DFT results

ZnGa2As2 in Pm, No. 6 / r²SCAN+rVV10 / volume per atom: 20.9 A^3/atom
Hf2TaC in P6_3/mmc, No. 194 / r2SCAN / computed E_g: 0.00 eV
Ag2HgZnBr4 in I-42m, No. 121 / GW (G0W0 from HSE06) / computed E_g: 3.04 eV
Y3AcAu4Sn4 in P-43m, No. 215 / r2SCAN / volume per atom: 26.5 A^3/atom
ScCo6In4Ga2 in P6/mmm / PBEsol / volume per atom: 14.6 A^3/atom
ScMnNi4 in F-43m, No. 216 / r2SCAN / ρ: 7.30 g/cm³ / decomposition energy ΔE_d (compound minus competing phases): -12 meV atom⁻¹ / cohesive energy E_c: 4.69 eV per atom / electronic DOS g(E_F): 0.84 per eV per atom
Ru2P2Se in Cmc2_1, No. 36 / r²SCAN+rVV10 / magnetization M: 0.00 μ_B/atom
LiRuO3 in R-3 / r2SCAN / maximum local magnetic moment: 1.44 μ_B / magnetisation μ_0M: 0.00 T / magnetic energy difference ΔE = E_other − E_FM (lowest-energy other order): -114 meV per magnetic atom
Cu2Co2Pd12S7 in P-43m / r2SCAN / bulk modulus: 134 GPa
Be3CO in R-3, No. 148 / r2SCAN / volume per atom: 8.4 A^3/atom
CrRu4 in R-3m, No. 166 / r2SCAN / formation energy from the elements: 0.07 eV per atom
Sr2Lu2O5 in P2_1/m, No. 11 / r2SCAN / magnetization M: 0.00 μ_B/atom